Simulation summary

Mobile holes (h⁺) in Ba(BrO3)2·H2O (C2/c) was studied in r2SCAN with spin–orbit coupling (remark: The holes are so heavy that they may hop rather than move in bands, which the calculation assumes), where its max. power factor/τ (T = 300 K) equals 13 ×10¹⁰ W/(m K² s), its max. power factor/τ (T = 600 K) equals 14 ×10¹⁰ W/(m K² s) and its max. power factor/τ (T = 900 K) equals 13 ×10¹⁰ W/(m K² s).

Conduction-band electrons in AlZnON (Pmc2_1) was studied in HSE06 with spin–orbit coupling, where its Seebeck coefficient (1e+18 cm⁻³ doping, 900 K) equals -483 μV/K, its Seebeck coefficient (1e+19 cm⁻³ doping, 900 K) equals -288 μV/K and its Seebeck coefficient (1e+20 cm⁻³ doping, 900 K) equals -118 μV/K.